First-principles data

rev-vdW-DF2 run on bare monoclinic HfO2 (-111) slab, band of the antisymmetric deformation of CH3 bonded to Si (6 modes per cell) at the reacting site after the step SiMe3Cl → SiMe3* + Cl*, 1.3 nm² supercell (remark: such values missed their lab check in r2SCAN+rVV10; the product may have lower forms) finished: mean harmonic wavenumber weighted by IR intensity = 1416 cm⁻¹
DFT-PBEsol run on OH-terminated α-cristobalite SiO2(101) with 4.9 single Si-OH groups per nm², band of the antisymmetric C-H stretch of CH3 bonded to Si (6 modes per cell) at the reacting site before the step O-SiMe3* + ZrCl4 → O-ZrCl3* + SiMe3Cl (earlier: SiMe3(NMe2) binds at O-H and loses NMe2 as HNMe2), 1.6 nm² supercell (remark: such values missed their lab check in r2SCAN+rVV10) finished: mean harmonic wavenumber weighted by IR intensity = 3036 cm⁻¹
rev-vdW-DF2 run on hydroxylated alpha-Al2O3 (0001) carrying 15.3 × 10¹⁴ bridging OH/cm², band of the bend of OH bonded to two Al and Mo (one mode per cell) at the reacting site before the step O-H* + (O)2MoF4* → (O)3MoF3* + HF (earlier: MoF6 binds at O-H and loses F as HF, then the grafted group loses F as HF to another O-H), 1.4 nm² supercell (remark: such values missed their lab check in r2SCAN+rVV10; less sure, as it couples to atoms that were held) finished: ω_harm = 664 cm⁻¹
r2SCAN+rVV10 run on β-Si3N4(0001) with NH2 and NH coverages of 6.0 and 6.0 nm⁻², band of the N-H stretch of weakly hydrogen-bonded NH bonded to two Si (one mode per cell) at the reacting site before the step N-H* + N-HfCl3* → (N)2HfCl2* + HCl (earlier: HfCl4 binds at N-H and loses Cl as HCl), 1.5 nm² supercell (remark: such values missed their lab check in r2SCAN+rVV10) finished: ω_harm = 3493 cm⁻¹, ν̃_harm with H replaced by ²H = 2553 cm⁻¹
rev-vdW-DF2 run on Ru(0001) (clean), band of the symmetric Ru-N stretch of N bonded to two C and two Ru (mixed with the motion of the slab's own bonds; one mode per cell) at the reacting site before the step NMe2* → MeN=CH2* + H* (earlier: NMe2 is adsorbed alone), 1.0 nm² supercell (remark: such values missed their lab check in r2SCAN+rVV10) finished: ω_harm = 308 cm⁻¹
DFT-PBEsol run on amorphous InGaZnO4 with 6.9 OH per nm², band of the symmetric Sn-C stretch of CH3 bonded to Sn (one mode per cell) at the reacting site before the step O-SnMe3* + H2O → O-SnMe2(OH)* + CH4 (earlier: SnMe4 binds at O-H and loses Me as CH4), 1.2 nm² cell (remark: such values missed their lab check in r2SCAN+rVV10; one small patch, and a learned potential made the glass) finished: ω_harm = 496 cm⁻¹
rev-vdW-DF2 run on 2×1-reconstructed (100) face of silicon with each row consisting of identically oriented NH2–Si–Si–H dimers, band of the wag of NH2 bonded to Si (the lower in wavenumber of 2 such; one mode per cell) at the reacting site after the step N-H* + MoO2Cl2 → N-MoO2Cl* + HCl, 1.2 nm² supercell (remark: the product may have lower forms) finished: ω_harm = 470 cm⁻¹
DFT (r2SCAN) run on GaN, F–Be complex (F_i–Be_Ga), charge -1, Cs symmetry, local vibrational mode: the 5th highest of 7, in a phonon gap (remark: its lab check passed, but had no case like this) finished: harmonic vibrational wavenumber = 508 cm⁻¹